Computed values

Compound & Symmetry & System & Functional & Remark & Result \\
\hline
TaGe2 & P6222 & -1.5% biaxial strain in the (10-10) plane & PET-MAD-S 1.6 (machine-learned potential) & - & strain energy 8.229 meV atom⁻¹; mean in-plane normal stress in the tension-positive convention -5.716 GPa \\
cubic HfCu$_{3}$NaSe$_{4}$ & #215 & - & DFT-PBE & doubtful: it includes the strain energy of another functional's geometry & heat of formation -0.7 eV per atom \\